We ran r2SCAN+rVV10 on polar orthorhombic (Pca21) ZrO₂ with Ba on 3.12% of the cation sites and compensating vacancies on 1.56% of the O sites ((111) film at +1% biaxial strain, one quasi-random Zr31BaO63 cell) and found that its mean Z* of Ba is 2.85 e, its mean Z* of Zr is 5.35 e and its mean Z* of O is -2.68 e. We ran r2SCAN+rVV10 on polar orthorhombic (Pca21) Hf0.5Zr0.5O2 with Ba on 3.12% of the cation sites and compensating vacancies on 1.56% of the O sites ((111) film at -1% biaxial strain, one quasi-random Zr16Hf15BaO63 cell) and found that its mean Z* of Ba is 2.87 e, its mean Z* of Hf is 5.24 e, its mean Z* of Zr is 5.31 e and its mean Z* of O is -2.64 e. We ran r2SCAN+rVV10 on Ba+Mo co-substituted HfO₂ with the tetragonal P42/nmc structure (cation-site fractions: 6.25% Ba, 6.25% Mo) (stress-free, one quasi-random Hf28Ba2Mo2O64 cell) (remark: the tetragonal cell is distorted, and is tetragonal only on average) and found that its mean Z* of Ba is 2.88 e, its mean Z* of Hf is 5.27 e, its mean Z* of Mo is 5.88 e and its mean Z* of O is -2.58 e. We ran r2SCAN+rVV10 on Ba+Mo co-substituted ZrO₂ with the tetragonal P42/nmc structure (cation-site fractions: 6.25% Ba, 6.25% Mo) (stress-free, one quasi-random Zr28Ba2Mo2O64 cell) (remark: the tetragonal cell is distorted, and is tetragonal only on average) and found that its mean Z* of Ba is 2.87 e, its mean Z* of Zr is 5.45 e, its mean Z* of Mo is 5.86 e and its mean Z* of O is -2.66 e. When Ba-substituted m-phase Hf₀.₅Zr₀.₅O₂ (P21/c) with a Ba cation fraction of 9.38% and a compensating O-vacancy fraction of 4.69% (stress-free, one quasi-random Zr15Hf14Ba3O61 cell) is calculated with r2SCAN+rVV10, the mean Z* of Ba is 2.85 e, the mean Z* of Hf is 5.15 e, the mean Z* of Zr is 5.20 e and the mean Z* of O is -2.60 e. We ran r2SCAN+rVV10 on t-HfO₂:Ba (P42/nmc) with 3.12% Ba on the cation sublattice and 1.56% charge-compensating V_O on the O sublattice (clamped to the polar phase's (111) plane at -3% biaxial strain, in its own lowest orientation, one quasi-random Hf31BaO63 cell) (remark: the tetragonal cell is distorted, and is tetragonal only on average) and found that its mean Z* of Ba is 2.84 e, its mean Z* of Hf is 5.20 e and its mean Z* of O is -2.60 e. When polar orthorhombic (Pca21) HfO₂ with Ba on 6.25% of the cation sites and compensating vacancies on 3.12% of the O sites ((001) film at +2% biaxial strain, one quasi-random Hf30Ba2O62 cell) is calculated with r2SCAN+rVV10, the mean Z* of Ba is 2.83 e, the mean Z* of Hf is 5.15 e and the mean Z* of O is -2.59 e. We ran r2SCAN+rVV10 on Ba-substituted m-phase Hf₀.₅Zr₀.₅O₂ (P21/c) with a Ba cation fraction of 6.25% and a compensating O-vacancy fraction of 3.12% (clamped to the polar phase's (001) plane at +2% biaxial strain, in its own lowest orientation, one quasi-random Hf15Zr15Ba2O62 cell) and found that its mean Z* of Ba is 2.89 e, its mean Z* of Hf is 5.16 e, its mean Z* of Zr is 5.21 e and its mean Z* of O is -2.60 e. We ran r2SCAN+rVV10 on polar orthorhombic (Pca21) ZrO₂ with Ba on 3.12% of the cation sites and compensating vacancies on 1.56% of the O sites (stress-free, one quasi-random Zr31BaO63 cell) and found that its mean Z* of Ba is 2.86 e, its mean Z* of Zr is 5.35 e and its mean Z* of O is -2.68 e. When Ba-substituted m-phase ZrO₂ (P21/c) with a Ba cation fraction of 6.25% and a compensating O-vacancy fraction of 3.12% (clamped to the polar phase's (111) plane at +2% biaxial strain, in its own lowest orientation, one quasi-random Zr30Ba2O62 cell) is calculated with r2SCAN+rVV10, the mean Z* of Ba is 2.89 e, the mean Z* of Zr is 5.28 e and the mean Z* of O is -2.65 e. We ran r2SCAN+rVV10 on the polar Pca2₁ phase of ZrO₂ with 6.25 cat.% Ba and 6.25 cat.% W (stress-free, one quasi-random Zr28Ba2W2O64 cell) and found that its mean Z* of Ba is 2.91 e, its mean Z* of Zr is 5.41 e, its mean Z* of W is 6.73 e and its mean Z* of O is -2.67 e. When Ba-substituted m-phase HfO₂ (P21/c) with a Ba cation fraction of 3.12% and a compensating O-vacancy fraction of 1.56% (stress-free, one quasi-random Hf31BaO63 cell) is calculated with r2SCAN+rVV10, the mean Z* of Ba is 2.89 e, the mean Z* of Hf is 5.12 e and the mean Z* of O is -2.57 e. When polar orthorhombic (Pca21) HfO₂ with Ba on 9.38% of the cation sites and compensating vacancies on 4.69% of the O sites (stress-free, one quasi-random Hf29Ba3O61 cell) is calculated with r2SCAN+rVV10 (remark: a more distorted form of the stress-free polar phase is lower), the mean Z* of Ba is 2.91 e, the mean Z* of Hf is 5.12 e and the mean Z* of O is -2.58 e.